Simulation summary

Task: estimate the r²SCAN on r²SCAN+rVV10 geometries result for a surface Hf atom (bonded to 4 O, and to O of the adsorbate; 0.8 Å below the adsorbate-free surface's top heavy atom) beside intact adsorbed acetylacetone (enol) on clean (001) face of HfO2 in the monoclinic phase (θ = 0.95 nm⁻²) (remark: the surface is metastable, as it has a lower form; at best metastable, as a reacted form is lower; a bond of the surface opens).
Answer: Bader charge of Hf (ground state) 2.55 e and Bader charge of Hf (with the core hole, counting its charge) 2.69 e

Q: What does r²SCAN on r²SCAN+rVV10 geometries give for a Hf atom (in Cl3Hf; bonded to 3 Cl, and to 2 O of the surface) of the adsorbed product of the step O-H* + HfCl4 → O-HfCl3* + HCl on α-quartz SiO2(0001) with a geminal silanol density of 9.7 nm⁻² (θ = 0.70 nm⁻²) (remark: the product may have lower forms)?
A: The Bader charge of Hf (ground state) is 2.47 e, the Bader charge of Hf (with the core hole, counting its charge) is 2.53 e and the adsorbate's gain of Bader electrons with the core hole (which overstates the charge transfer) is 0.30.